Calculated properties

Formula & Symmetry & Case & Theory & Remark & Surface energy γ [J m-2] \\
\hline
Ag3Sn4 & C2/m & (001) surface, 5.5 Å film & SevenNet-l3i5 (machine-learned potential) & - & 0.41 \\
CaHfIr & P4/nmm & (100) surface, 6.7 Å film & HSE06 & doubtful: it includes the strain energy of another functional's geometry & 1.33 \\
GdLa2O3 & P-3m1 & (10-10) surface, 6.1 Å film & HSEsol & doubtful: it includes the strain energy of another functional's geometry & 1.25 \\
Cu$_2$O & Cmcm & (110) face, 13.1 Å film & SOGGA & doubtful: it includes the strain energy of another functional's geometry & 0.23 \\
SnCu$_8$ & I4/mmm & (110) face, 11.0 Å film & MS-B86bl & doubtful: it includes the strain energy of another functional's geometry & 1.68 \\
Al$_5$Ni$_2$Nb & I4/mmm & (100) face, 3.9 Å film & r²SCAN & - & 1.95 \\
WB4 & P63/mmc & (10-10) surface, 10.2 Å film & MS-PBEl & doubtful: it includes the strain energy of another functional's geometry & 2.92 \\
Al$_2$NbTa$_2$ & P4/mbm & (100) face, 13.9 Å film & PBEsol & - & 2.75 \\
VNbO$_5$ & P4/nmm & (100) face, 16.9 Å film & PBEsol & - & 0.69 \\
Ni$_2$CoTe$_2$ & Ibam & (010) face, 10.4 Å film & MACE-MPA-0 (machine-learned potential) & - & 0.15 \\
Ti2PdCu2 & P4/nmm & (110) surface, 4.5 Å film & HSEsol & doubtful: it includes the strain energy of another functional's geometry & 1.94 \\
Zr$_2$O & P4$_2$/mnm & (001) face, 6.5 Å film & LDA & doubtful: it includes the strain energy of another functional's geometry & 2.09 \\
rock-salt YSb & - & (001) face, 9.2 Å film & HSE12 & doubtful: it includes the strain energy of another functional's geometry & 0.60 \\
YB$_6$ & Pm$\bar{3}$m & (110) face, 11.5 Å film & r²SCAN & - & 2.83 \\
SnIn$_2$Au$_2$Pd$_3$ & R3m & (11$\bar{2}$0) face, 11.1 Å film & optB88-vdW & doubtful: it includes the strain energy of another functional's geometry & 0.81 \\
Sn$_2$InPd$_3$ & Cmcm & (110) face, 12.2 Å film & HSE06 & doubtful: it includes the strain energy of another functional's geometry & 1.02 \\
AlRu$_4$Ta$_3$ & R$\bar{3}$m & (11$\bar{2}$0) face, 6.6 Å film & r²SCAN & - & 2.43 \\
V$_2$TiHfN$_4$ & R3m & (11$\bar{2}$0) face, 7.5 Å film & HSE06 & doubtful: it includes the strain energy of another functional's geometry & 2.17 \\
PdCs$_2$Te$_2$ & Immm & (100) face, 8.1 Å film & r2SCAN+rVV10 & - & 0.57 \\
Mn$_4$WNb$_5$ & P4/mmm & (101) face, 9.0 Å film & HSE06 & doubtful: it includes the strain energy of another functional's geometry & 1.95 \\
NbTi$_2$Sb & P4/mmm & (110) face, 12.2 Å film & PBEsol & - & 1.53 \\
ordered ZnS$_{0.5}$Te$_{0.5}$ & R3m & (11$\bar{2}$0) face, 6.1 Å film & WC & - & 0.38 \\
V$_2$TaN & C2/m & (010) face, 8.7 Å film & r²SCAN & - & 2.42 \\
IrMgRbCl$_6$ & P312 & (11$\bar{2}$0) face, 9.4 Å film & r2SCAN+SOC & doubtful: it includes the strain energy of another functional's geometry & 0.41 \\
CoFe$_5$Mn$_2$ & P$\bar{6}$m2 & (11$\bar{2}$0) face, 4.9 Å film & r²SCAN & doubtful & 1.78 \\
SnNbTi$_2$ & Ama2 & (110) face, 6.4 Å film & HSE06 & doubtful: it includes the strain energy of another functional's geometry & 1.84 \\
Pb2CdS3 & Cmcm & (001) surface, 8.7 Å film & r²SCAN & - & 0.27 \\
BiAgAuSe$_3$ & P2$_1$/m & (010) face, 6.1 Å film & PBEsol & - & 0.33 \\
Pt$_2$YMg & Fm$\bar{3}$m & (110) face, 7.0 Å film & PBEsol & - & 1.16 \\
Pt2ZnGa2 & P4/mbm & (100) surface, 3.5 Å film & PBEsol & - & 1.57 \\
AlIn$_3$N$_3$P & Cm & (010) face, 3.6 Å film & r²SCAN & - & 1.39 \\
PdPt$_2$LaSi$_2$ & P$\bar{3}$m1 & (10$\bar{1}$0) face, 10.9 Å film & r2SCAN+SOC & - & 1.70 \\